We ran HSE12s on the (010) surface of Sc7Co2S2 (space group Imm2) (13.5 Å film) and found that its density of states within about 0.2 eV of the Fermi energy is 0.605 states/eV per atom.
We ran DFT-HSE06 on the (100) surface of NbW4Mo (space group C2/m) (15.5 Å film) and found that its density of states within about 0.2 eV of the Fermi energy is 0.420 states/eV per atom.
We ran DFT-HSE06 on the (11-20) surface of HfNb2WN4 (space group P-6m2) (5.9 Å film) and found that its density of states within about 0.2 eV of the Fermi energy is 0.380 states/eV per atom.
When Co5GeSi4 (101) (space group P4/m, #83) (film 9.7 angstroms in thickness) is calculated with DFT-r2SCAN, the density of states within about 0.2 eV of the Fermi energy is 0.656 states/eV per atom.
When V3Cr (space group P4/mmm) is calculated with DFT-HSE06, the density of states within about 0.2 eV of the Fermi energy is 1.102 states/eV per atom and the average Fermi velocity is 4.598 10⁵ m/s.
We ran v2-sregTM on CeIrGe3 (100) (space group I4mm, #107) (film 4.4 angstroms in thickness) and found that its density of states within about 0.2 eV of the Fermi energy is 0.910 states/eV per atom, its spin polarization near the Fermi level is 32.97 % and its largest atomic spin magnetic moment is 0.808 μ_B.
We ran DFT-HSE06 on Zr2AuAg (space group P4/mmm, #123) and found that its density of states within about 0.2 eV of the Fermi energy is 0.932 states/eV per atom and its average Fermi velocity is 5.362 10⁵ m/s.
When the (11-20) surface of La2Ag2SiSn (space group P3m1) (9.3 Å film) is calculated with DFT-r2SCAN (remark: doubtful), the density of states within about 0.2 eV of the Fermi energy is 0.347 states/eV per atom.
We ran DFT-PBEsol on Zr4Mn (101) (space group I4/m, #87) (film 8.9 angstroms in thickness) and found that its density of states within about 0.2 eV of the Fermi energy is 1.133 states/eV per atom.
We ran optPBE-vdW on Co3AgCu2 (11-20) (space group P3m1, #156) (film 7.7 angstroms in thickness) and found that its density of states within about 0.2 eV of the Fermi energy is 0.876 states/eV per atom, its spin polarization near the Fermi level is -59.00 % and its largest atomic spin magnetic moment is 1.829 μ_B.
When the (010) surface of Mg2Pd3As2 (space group C2/m) (9.2 Å film) is calculated with DFT-r2SCAN, the density of states within about 0.2 eV of the Fermi energy is 0.426 states/eV per atom.
We ran DFT-HSE06 on a (11-20)-oriented slab of Ta3TiC4 (~8 Å thick ({110} of the parent cubic lattice), outermost Ta replaced by V) and found that its density of states within about 0.2 eV of the Fermi energy is 0.297 states/eV per atom.